Computed values

CoSi₂, B step edge (close-packed, triangular microfacet) on the (111) face, fluorite structure, unreconstructed, terrace ending in a whole Si-Co-Si layer, one layer high, from the vicinal (221) surface with terraces 10.8 Å wide, lowest-energy edge termination in PBEsol at midway chemical potentials, whose least coordinated atom is Co with 6 neighbours, stoichiometric, mean over the Si atoms with 6 neighbours within 2.76 Å; PBEsol; displacement u⊥ from the bulk lattice site (normal to the vicinal plane, positive outwards) -0.12 angstrom; mean bond strain with respect to the bulk crystal -1.9 %
Ti–Re pair (neutral atoms, isolated), classical trajectories on the repulsive branch of the lowest potential curve found, at the stated c.m. energy; scalar-relativistic r2SCAN (remark: not checked against measurements); transport cross section at 100 eV 3.88 Å²; transport cross section at 300 eV 2.58 Å²; transport cross section at 1000 eV 1.50 Å²; transport cross section at 3000 eV 0.805 Å²